Simulation summary

GaN, O_N–H_i center, N↑ − N↓ equivalent to 1 μB at q = +1 and 0 μB at q = 0, higher-lying local minimum at q = 0
functional: HSE06 hybrid DFT
remark: one charge is never the lowest (negative U); the pair isn't bound at some charges; such barriers missed their lab check, and real ones can be far lower
Eb,n (classical, CC diagram, q = +1 before capture): 0.09 eV
Marcus activation energy for electron capture by the defect in charge state +1: 0.10 eV
classical hole capture barrier at charge 0 from the configuration coordinate diagram: 1.46 eV
Marcus hole-capture barrier, q = 0: 1.51 eV

gaseous Fe(CO)4(N2), name: tetracarbonyl(dinitrogen)iron
functional: binary-encounter-Bethe (BEB) theory on G0W0 levels//ωB97X-D3(BJ)
remark: not checked against measurements
peak electron-impact TICS: 18.6 Å²
electron energy at the ionization cross section maximum: 98 eV

hydroxylated bixbyite-phase Y2O3(111) with 3.1 × 10¹⁴ bridging OH per cm², band of the Y-O stretch of O bonded to Mo and Y (mixed with the Mo-Cl stretch of Cl bonded to Mo; one mode per cell) at the reacting site after the step O-H* + MoO2Cl2 → O-MoO2Cl* + HCl, cell covering 1.9 square nanometres
functional: r2SCAN+rVV10
remark: such values missed their lab check in r2SCAN+rVV10; the product may have lower forms
harmonic frequency: 345 1/cm
harmonic wavenumber after deuteration (H → D): 345 1/cm

Mn_5 cluster on Ru(0001) with a 1/4 ML (2×2) O overlayer in hcp hollow sites
functional: r2SCAN+rVV10
remark: the slab's magnetism may be an artefact; this method missed its lab check; reactions weren't searched for, so a lower one may exist
ΔE (surface-bond-breaking vs lowest-energy intact configuration): -3.80 eV

gaseous GaMe2I, name: iododimethylgallium
functional: binary-encounter-Bethe (BEB) theory on G0W0 levels//ωB97X-D3(BJ)
remark: not checked against measurements
electron energy at the ionization cross section maximum: 64 eV

N on O's site near the interface of amorphous SiO2 on amorphous InGaZnO4, 0.8 Å into the amorphous InGaZnO4 from interface 1, at a site bonded to 1 Ga + 1 In + 1 Si
functional: TASK
remark: one site in one model; a metastable level in HSE06; the glass itself may hold the carrier; includes a wider rearrangement of the stack; not converged with the cell's size; an unsure charge correction; the same calculation in HSE06 missed its lab check
trap energy ET − EV for the +5/+4 transition, with respect to the a-InGaZnO4 valence band: 2.36 eV
trap energy ET − EV for the +4/+3 transition, with respect to the a-InGaZnO4 valence band: 0.75 eV

MoCl5* + SiCl3* → MoCl4* + SiCl4* over the Mo/Si-terminated (110) surface of the tetragonal polymorph of MoSi2
functional: rev-vdW-DF2
remark: this method puts whole depositions too far uphill
surface reaction energy ΔE, each adsorbate in its own cell: -0.06 eV

HF-mediated In–As bond scission in the InAs model cluster In(OH)2(H2O)-AsH2 in water, 1 M etchant, no further explicit water, pathway beginning with the metal binding the incoming group
functional: r2SCAN-D4/SMD//B3LYP-D4
remark: this method missed its lab check; the metal has fewer neighbors than in many solids, so may react far more easily than its film; the metal may hold too few waters; ωB97M-V's barriers on metals are below measured ones
ΔG‡ at 25 °C (maximum rise in G from the reactants or any prior on- or off-path minimum): 107.6 kJ mol⁻¹
log10(k_Eyring/s⁻¹) per bond at 25 °C with 1 mol/L etchant: -6.1

gaseous ScI2, name: scandium diiodide
functional: G0W0@ωB97X-D3(BJ)//ωB97X-D3(BJ)
remark: not checked against measurements
electron binding energy of occupied level 7, numbered downward from the highest with degenerate levels taken together: 39.4 eV

amorphous In-Ga-Zn-O (In:Ga:Zn = 1:4:1), Ga atom (with a share of the trapped electrons; neighbours O at 1.88, 1.95 and 1.97 Å; nearest metal In at 2.91 Å; 1.35 Å from the defect) at an O vacancy with one H 2.6 Å away (charge -1; as H on metal; the missing O was bonded to 1 In and 2 Ga; the metals nearest to the vacant site are Ga at 1.4 Å, In at 1.9 Å, Ga at 2.1 Å, Zn at 3.1 Å and Ga at 3.4 Å)
functional: HSE06 ΔSCF on r2SCAN geometries
remark: not checked against measurements; a learned potential made the glass; metals trap two of the electrons, and in HSE06 such forms are almost never as stable as charge +1; without the cell's charged background, about 0.2 eV higher per unit of positive charge
XPS chemical shift ΔEb of the Ga 2p level relative to its mean in the defect-free film: -0.63 eV

NH2/NH-terminated β-Si3N4(0001) (6.0 and 6.0 nm⁻², respectively), reaction Ta-N-H* + BCl3 → Ta-N-BCl2* + HCl (next cycle's ligand exchange; following N-H* + TaCl5 → N-TaCl4* + HCl and then N-TaCl4* + NH3 → N-TaCl3(NH2)* + HCl and then N-TaCl3(NH2)* + NH3 → N-TaCl2(NH2)2* + HCl and then N-TaCl2(NH2)2* + NH3 → N-TaCl(NH2)3* + HCl and then N-TaCl(NH2)3* + NH3 → N-Ta(NH2)4* + HCl; the grafted Ta is bonded to one NH of the surface), calculated in a cell of 1.50 square nanometers
functional: r2SCAN+rVV10
product bond length r(B–N) for the newly formed bond: 1.37 Å

hydroxylated monoclinic HfO2(-111), with 2.3 terminal OH and 2.3 bridging OH per nm², gain peak (mostly the symmetric C-H stretch of CH2 bonded to two C) in the infrared difference spectrum (after less before, reacting groups only, field normal to the surface, 20 cm-1 line width) of the step O-H* + Ru(EtCp)(dmpd) → O-Ru(EtCp)* + Hdmpd (dmpd = 2,4-dimethylpentadienyl), 1.3 nm² cell
functional: r2SCAN+rVV10
remark: such values missed their lab check in r2SCAN+rVV10; the product may have lower forms
harmonic frequency: 2994 1/cm

noncentrosymmetric orthorhombic Pca2₁ polymorph of Hf0.5Zr0.5O2, Hf16Zr16O64 SQS (one configuration), (101) film strained biaxially by 0%, collective polarization reversal with role reversal of polar and spacer layers
functional: r2SCAN+rVV10
anion switching displacement relative to the cations (mean): 0.575 Å
path-averaged Z* per anion: -1.96 e

H loss from cyclo[CH2CH2CH2CHCH]* to the surface, giving cyclo[CH2CH2CHCHCH]* + H*, on Pt(111)
functional: optB88-vdW//rev-vdW-DF2
remark: the same calculation in rev-vdW-DF2 missed its lab check
Ea from the adsorbed reactant: 0.86 eV
ETS relative to the gas-phase reactant: -0.83 eV

amorphous gallium zinc oxide with an atomic Ga:Zn ratio of 5:1, O atom (bonded to 3 Ga; 3.24 Å from the defect) at interstitial H (charge -1; as a hydroxyl; nearest metals Zn at 2.3 Å, Ga at 2.3 Å, Ga at 2.4 Å, Ga at 2.7 Å and Ga at 3.0 Å)
functional: LAK on r2SCAN geometries
remark: such values missed their lab check; a learned potential made the glass; metals trap two of the electrons; includes a lasting rearrangement of the glass
electric quadrupole coupling constant C_Q of the O-17 nucleus: 3.93 MHz

the transition state of the gas-phase protolysis InCp + CH3SH → In(CH3S) + CpH, singlet path
functional: ωB97X-D3(BJ)
incipient H–C bond distance: 1.48 Å
forming-bond H-C Mayer BO: 0.37

anatase TiO2, Mn_Ti defect, total spin moment of 2 μB in the +1 charge state and 3 μB in the 0 charge state
functional: r2SCAN + one-dimensional multiphonon theory with HSE06 coupling
remark: the same atoms are lower as another defect; the spin is unsure; may be a broken-symmetry spin state; other routes probably dominate; such values missed their lab check badly, and real capture can be far faster
direct non-radiative multiphonon capture cross-section for electrons at 300 K, defect initially in charge state +1: 3e-21 cm²

mono-Cl-terminated Si(111), one Cl per top-layer Si, etch step Cl(g) → Cl (on the site's own Si), with the surface's Si-Si and Si-Si (the named bond) parted, and Si-Cl formed (the first reaction of Cl• near the Si-Si back bond of (*Si)2SiCl2; once the site has reacted with 1 Cl2), simulation cell with a 1.15 nm² cross-section parallel to the surface
functional: r2SCAN+rVV10
remark: an adsorbed atom starts beneath the surface; includes the strain of a crowded layer
ZPE(TS) − ZPE(adsorbed state): -0.01 eV

gas-phase dissociative ionization e⁻ + MnEt(CO)4 → MnEt(CO)3⁺ (rearranged) + CO + 2 e⁻
functional: r2SCAN-D4//ωB97X-D3(BJ)
remark: not checked against measurements; a ground state's spin is unsure
Eth (thermochemical, 0 K): 10.12 eV

a bilayer of HfSSe (S-Hf-Se from the bottom) on GaSe in AbbA BcA stacking, sites lettered from the bottom, anions in capitals, strained to a common lattice
functional: optB86b-vdW
remark: not checked against measurements
VBM energy with the top-side vacuum level set to zero: -5.979 eV
conduction band edge Ec relative to the vacuum level on the upper side: -5.154 eV

pristine (001) facet of monoclinic-phase ZrO2, etch step *Zr + *OH + HCl(g) → *Zr-Cl + H2O(g) (HCl turning OH into H2O; once the site has reacted with 1 HCl), computational cell spanning 1.07 nm² in the surface plane
functional: transition-state theory on RPBE//r2SCAN+rVV10
remark: not checked against measurements; a lower path may exist; the reference surface relaxed to a lower form; the surface is metastable, as it has a lower form; this method's largest rise lies between other states
log10(r/s⁻¹) for barrier crossing per vacant site from the gas at 1 Torr and 250 °C: 1.0
log10(r/s⁻¹) for barrier crossing per vacant site from the gas at 1 Torr and 600 °C: 1.6

H3O⁺-assisted hydrolysis of GeH2(OH)–SeGeH3 (a cluster mimicking GeSe) at the Ge–Se bond in water, 3 additional explicit H₂O, etchant at 1 mol L⁻¹, alternative pathway (associative) rather than the lowest found
functional: PBE0-D3(BJ)/SMD//B3LYP-D4
remark: this method missed its lab check; a structure keeps a stray imaginary mode; probably too high, as the hydronium must stay beside the bond
Gibbs free energy barrier at 25 °C (largest rise from the reactants or any preceding minimum): 97.4 kJ mol⁻¹

individual cobalt adatom on a two-monolayer pseudomorphic niobium film on Mo(110)
functional: transition-state theory on r2SCAN+rVV10
remark: not checked against measurements; functionals disagree on its spin; the added element's arrangement is assumed
adatom hop rate per path along the easy diffusion direction at 25 °C: 6.6e+07 s⁻¹
adatom hop rate per path along the easy diffusion direction at 100 °C: 4.9e+08 s⁻¹
adatom hop rate per path along the easy diffusion direction at 250 °C: 4.8e+09 s⁻¹
adatom hop rate per path along the easy diffusion direction at 400 °C: 1.7e+10 s⁻¹

α-cristobalite SiO2(101) with 4.9 single silanols per nm², reaction O-Si(SiCl3)Cl2* + H2O2 → O-Si(SiCl3)Cl(OOH)* + HCl (co-reactant's ligand exchange; following O-H* + Si2Cl6 → O-Si(SiCl3)Cl2* + HCl; the grafted Si is bonded to one O of the surface; SiCl3 = trichlorosilyl), 1.63 nm² cell
functional: transition-state theory on rev-vdW-DF2//r2SCAN+rVV10
remark: r2SCAN+rVV10 missed its lab check on barriers
log10(r/s⁻¹) per free site from the gas at 1 Torr and 100 °C: -2.1
log10(r/s⁻¹) per free site from the gas at 1 Torr and 200 °C: -1.6
log10(r/s⁻¹) per free site from the gas at 1 Torr and 300 °C: -1.2
log10(r/s⁻¹) per free site from the gas at 1 Torr and 400 °C: -0.9
log_10 k(100 °C) for barrier crossing by the adsorbed reactant (k in s⁻¹): 1.7
log_10 k(200 °C) for barrier crossing by the adsorbed reactant (k in s⁻¹): 3.8

gas-phase abstraction from the antimony complex Sb(N(CH3)2)3 by H, yielding Sb(CH3NCH2)(N(CH3)2)2 and H2
functional: ωB97M-V//ωB97X-D3(BJ)
remark: this method missed its lab check on activation energies
activation enthalpy ΔH‡ at 298 K for the doublet pathway from isolated reactants: 8.6 kJ mol⁻¹

alpha-Al2O3 (R-3c), Ga_Al–Hf_Al center, charge 0, spin 1/2, about C3 symmetry, nucleus: Ga with 3 O at 1.87 Å, part of the defect and with the most spin
functional: DD-PBE0 on HSE06 geometries
remark: this charge is never the stable one
nuclear quadrupole coupling constant (NQCC) of gallium-69: -5.32 MHz
N↑ − N↓ in the atom's Voronoi cell: 0.335 electrons

unmodified niobium (110), ordered monolayer of the thiol C12H26S (R-SH → RS* + ½ H2, R = dodecyl), packing density 4.34 molecules/nm², 1 per supercell
functional: optB88-vdW on rev-vdW-DF2 geometries
remark: this kind of calculation missed its lab check; such changes were mostly too negative; noisy by about 0.05 eV
work function difference (coated minus uncoated): -2.10 eV

interstitially incorporated Rh in amorphous GeS2, charge state -1, EF at midgap, averaged over the lowest-energy site of each cell
functional: r2SCAN meta-GGA
remark: not checked against measurements; a learned potential made the glass; the guest binds to a flaw of the glass in some cells
solution energy with respect to elemental bulk Rh: -0.36 eV
solution energy relative to a free Rh atom: -5.77 eV

ferromagnetic Co(0001) with one Co atom at a depth of 1.9 Å replaced by Zr
functional: r2SCAN+rVV10 on rescaled rev-vdW-DF2 geometries
remark: the same calculation in rev-vdW-DF2 missed its lab check on pure metals
substitution energy ΔE_sub (Zr source: solid Zr, Co sink: bulk ferromagnetic Co): 0.65 eV
E_segr from a like site at 4.0 Å depth to this site (negative if exothermic): -0.11 eV

(Nd, F) co-doped anatase TiO2 (1 Nd_Ti + 1 F_O in 16 f.u.), lowest-energy configuration found, relaxed to zero stress, space group P1, parent anatase axes with a ≤ b, single domain at 0 K and constant strain
functional: r2SCAN+rVV10 with PBEsol's Born charges and ε∞
remark: this method missed its lab check; the cell is polar, so this may be a frozen ferroelectric's response
dielectric constant along b between fields of ±1 MV/cm: 61.2
induced polarization along b at 1 MV/cm (stiffer sense): 5.26 μC/cm²
energy storage density at 1 MV/cm along b, in the stiffer direction: 2.61 J/cm³
P(1 MV/cm) − P(0) along the softer sense of b: 5.40 μC/cm²
Wst (1 MV/cm, E ∥ b, softer sense): 2.71 J/cm³

second transition state in the aqueous oxidation of the Si-Si bond of SiH(OH)-Si on an edge of a ten-atom cage cut from silicon and capped with H, as on a (100) face (a cluster model of silicon) by ClO⁻, 3 further explicit waters, etchant at 1 mol/L, multistep oxidation; at this point: Si-O forms, Si-Si breaks and O-Cl breaks
functional: B3LYP-D4/C-PCM
d(Si–Si) for the bond to the leaving group: 2.447 Å
abs(ν_imag): 226 1/cm

vacuum-separated Hf0.5Zr0.5O2 (100) slab containing 6 cation planes and constructed from the antipolar orthorhombic structure (space group Pbca), Miller indices referred to a 10.0 × 5.2 × 5.1 Å cell, alternating Hf and Zr planes, 1 O each replaced by 2 Cl per surface per 27 Å² cell
functional: LDA on r2SCAN+rVV10 geometries
remark: not checked against measurements; the bare film is only metastable
total-energy change per oxygen atom of the bare film replaced by 2 Cl, with uptake of HCl and release of H2O (exothermic if negative): -1.760 eV